{"formula": "4H-SiC channel with a Sc0.6Ti0.4O1.7 dielectric", "xc": "r²SCAN", "remark": "a learned potential made the glass", "volumetric mass density of the gate dielectric [g cm⁻³]": 3.52, "high-frequency dielectric constant of the insulator": 4.29}
{"formula": "4H-SiC channel with a Sr0.9Zr0.1O1.1 dielectric", "xc": "r²SCAN", "remark": "a learned potential made the glass", "volumetric mass density of the gate dielectric [g cm⁻³]": 4.19, "high-frequency dielectric constant of the insulator": 3.26}
{"formula": "4H-SiC channel with a Sc0.6Hf0.4O1.46N0.16 dielectric", "xc": "r²SCAN", "remark": "a learned potential made the glass", "volumetric mass density of the gate dielectric [g cm⁻³]": 6.16, "high-frequency dielectric constant of the insulator": 4.44}
{"formula": "amorphous Hf0.9Lu0.1O1.95 on GaN", "xc": "r²SCAN", "remark": "a learned potential made the glass", "volumetric mass density of the gate dielectric [g cm⁻³]": 9.03, "high-frequency dielectric constant of the insulator": 4.06}
{"formula": "amorphous Nb0.6Zr0.4O2.3 on 4H-SiC", "xc": "r²SCAN", "remark": "a learned potential made the glass", "volumetric mass density of the gate dielectric [g cm⁻³]": 4.06, "high-frequency dielectric constant of the insulator": 3.93}
{"formula": "GaN channel with a Hf0.7Sc0.3O1.13N0.48 dielectric", "xc": "r²SCAN", "remark": "a learned potential made the glass", "volumetric mass density of the gate dielectric [g cm⁻³]": 8.12, "high-frequency dielectric constant of the insulator": 5.14}
{"formula": "4H-SiC channel with a Ta0.8La0.2O2.3 dielectric", "xc": "r²SCAN", "remark": "a learned potential made the glass", "volumetric mass density of the gate dielectric [g cm⁻³]": 6.93, "high-frequency dielectric constant of the insulator": 4.00}
{"formula": "4H-SiC channel with a La0.5Ti0.5O1.07N0.46 dielectric", "xc": "r²SCAN", "remark": "a learned potential made the glass", "volumetric mass density of the gate dielectric [g cm⁻³]": 5.06, "high-frequency dielectric constant of the insulator": 5.13}
{"formula": "4H-SiC channel with an Y0.9In0.1O1.5 dielectric", "xc": "r²SCAN", "remark": "a learned potential made the glass", "volumetric mass density of the gate dielectric [g cm⁻³]": 5.09, "high-frequency dielectric constant of the insulator": 3.79}
{"formula": "4H-SiC channel with a Sr0.5Ta0.5O1.5N0.17 dielectric", "xc": "r²SCAN", "remark": "a learned potential made the glass", "volumetric mass density of the gate dielectric [g cm⁻³]": 5.81, "high-frequency dielectric constant of the insulator": 3.41}
{"formula": "amorphous Ba2Nb2O7 on 4H-SiC", "xc": "r²SCAN", "remark": "a learned potential made the glass", "volumetric mass density of the gate dielectric [g cm⁻³]": 4.59, "high-frequency dielectric constant of the insulator": 3.34}
{"formula": "GaN channel with a La0.9Si0.1O1.55 dielectric", "xc": "r²SCAN", "remark": "a learned potential made the glass", "volumetric mass density of the gate dielectric [g cm⁻³]": 5.86, "high-frequency dielectric constant of the insulator": 4.00}
{"formula": "amorphous Be2Ga2O5 on GaN", "xc": "r²SCAN", "remark": "a learned potential made the glass", "volumetric mass density of the gate dielectric [g cm⁻³]": 3.87, "high-frequency dielectric constant of the insulator": 2.96}
{"formula": "4H-SiC channel with a Sc0.6Ti0.4O1.24N0.31 dielectric", "xc": "r²SCAN", "remark": "a learned potential made the glass", "volumetric mass density of the gate dielectric [g cm⁻³]": 3.69, "high-frequency dielectric constant of the insulator": 5.09}
{"formula": "amorphous P0.7Si0.3O2.35 on 4H-SiC", "xc": "r²SCAN", "remark": "a learned potential made the glass", "volumetric mass density of the gate dielectric [g cm⁻³]": 1.94, "high-frequency dielectric constant of the insulator": 1.97}
{"formula": "amorphous Al0.9Nb0.1O1.6 on GaN", "xc": "r²SCAN", "remark": "a learned potential made the glass", "volumetric mass density of the gate dielectric [g cm⁻³]": 3.09, "high-frequency dielectric constant of the insulator": 2.83}